Simulation summary

* Rb3RhF6 (P-3m1): rev-vdW-DF2 (remark: doubtful: it includes the strain energy of another functional's geometry) formation enthalpy -2.38 eV/atom
* LiPdH (No. 123), (110) face, 9.7 Å thick: DFT (PBEsol) E_surf 1.10 J/m^2
* ScGeSbTe4 (No. 1), neutral vacant Te site (next to 1 Ge, 1 Sb and 2 Sc), 28-atom supercell: DFT (PBEsol) avg. 1NN radial relaxation around the defect (+ outward, − inward) -0.117 Å, largest displacement magnitude among host-lattice atoms 0.960 Å
* Pb3S2Br2 (No. 12), (110) face, 8.0 Å thick: DFT (PBEsol) CBM depth below vacuum 3.53 eV
* Ba2MgS2I2 (No. 139), (100) face, 5.0 Å thick: HSE06 hybrid DFT valence band maximum below the vacuum level 6.25 eV
* MgLaCuGa (No. 216), neutral La on the Mg site, 32-atom supercell: r2SCAN meta-GGA density of states N(E) averaged over approximately E_F ± 0.4 eV 0.445 states/eV per atom
* HfSnS2Se2 (No. 12), In on the Sn site (next to 4 S and 2 Se), on 1 of 4 sublattice sites: vdW-DF-cx (remark: doubtful: the moment doesn't fit the electron count, so bands are partly filled on this k-mesh) calculated largest gap near E_F 0.643 eV, calculated electronic gap between occupied and empty levels 0.000 eV
* Sc2HfIn (No. 123), (110) face, 9.2 Å thick: mBEEF density of states N(E) averaged over approximately E_F ± 0.2 eV 1.079 states/eV per atom
* TiCoGe (No. 186): HSE06 hybrid DFT (remark: doubtful: it includes the strain energy of another functional's geometry) formation enthalpy -0.40 eV/atom
* Co3Cu3S8 (R-3m), neutral Cu-on-Co antisite, 28-atom cell: DFT (PBEsol) density of states N(E) averaged over approximately E_F ± 0.4 eV 0.624 states/eV per atom
* Sr2IrO3 (No. 71), (100) face, 7.3 Å thick: SevenNet-0 (machine-learned potential) E_surf 0.89 J/m^2
* Hf2ZrSnSe8 (No. 10), Cl on the Se site (site 2 of 4), on 1 of 16 sublattice sites: rVV10 substitutional energy -1.56 eV
* Zr2TaSe6 (No. 148), sheet, 2-layer stack: r2SCAN+D3(BJ) E_vac − E_F 5.08 eV
* Y2BiO2 (I4/mmm), In substituting for Bi, 1 in 5: DFT-LDA (remark: doubtful: it includes the strain energy of another functional's geometry) substitutional energy 1.30 eV
* rutile-type RuO2, (100) face, 4.5 Å thick: PET-OMAD-S (machine-learned potential) E_surf 1.81 J/m^2
* YSc3Ni4 (R-3m), (10-10) surface, 5.1 Å film: DFT (PBEsol) E_vac − E_F 3.25 eV
* SrPt2Zn4 (P42/mnm), (001) surface, 10.3 Å film: optB88-vdW (remark: doubtful) E_vac − E_F 3.43 eV
* Nb5Mo4Co (No. 123), (110) face, 6.8 Å thick: HSE06 hybrid DFT E_vac − E_F 4.75 eV
* beta-NaS: HSE06 hybrid DFT calculated bandgap energy 2.45 eV
* ordered Mg0.5Zn0.5O (No. 21), Al on the Zn site (site 2 of 2), on 1 of 12 sublattice sites: HSE06 hybrid DFT calculated largest gap near E_F 3.499 eV, calculated electronic gap between occupied and empty levels 0.000 eV; vs experiment: Mg0.5Zn0.5O (alloy): band gap = 4.5 eV (film)
* CsVSe2 (No. 15), (001) face, 8.0 Å thick: r2SCAN+rVV10 (remark: doubtful: it includes the strain energy of another functional's geometry) E_surf 0.54 J/m^2
* ordered CdSnP1.5Sb0.5 (No. 5), Pb on the Sn site, on 1 of 8 sublattice sites: r2SCAN meta-GGA unit-cell parameter a 13.36 Å, b 6.074 Å, c lattice constant 6.135 Å, ⟨d⟩ from the doped site to its 4 NNs 2.690 Å, volumetric strain based on volume per atom 0.702 %
* Cr2AlC MAX phase, Ta on the Cr site, on 1 of 16 sublattice sites: PBEsol+DMFT maximum dynamically screened moment of a d shell in the paramagnetic state 0.508 μ_B, largest unscreened (instantaneous) d-shell local moment 1.991 μ_B
* Ca2PtAu (No. 123): MACE-MPA-0 (machine-learned potential) formation enthalpy -0.85 eV/atom